Computed values

Within PET-OMat-S (machine-learned potential), the Pt$_{Ni}$ defect (site 1 of 3) in SnNi$_7$ [P$\bar{6}$m2, no. 187] (1 in 21) is found to have a substitution energy E$_{sub}$ of -0.6 eV. P substituting for O (site 2 of 2) in 6H-BaRuO3 [P63/mmc] (1 in 18) was studied in HSE06 (remark: doubtful: it includes the strain energy of another functional's geometry), where its substitution energy E$_{sub}$ equals 4.1 eV. The Rb$_{Ba}$ defect in rhombohedral TiBaO$_3$ [R3m, no. 160] (1 in 9) was studied in N12 (remark: doubtful: it includes the strain energy of another functional's geometry), where its substitution energy E$_{sub}$ equals 4.8 eV. The F$_{Cl}$ defect (site 4 of 4) in W$_2$NCl$_8$ [P$\bar{1}$, no. 2] (1 in 24) was studied in PET-MAD-S 1.6 (machine-learned potential) (remark: doubtful: it includes the strain energy of another functional's geometry), where its substitution energy E$_{sub}$ equals -1.7 eV.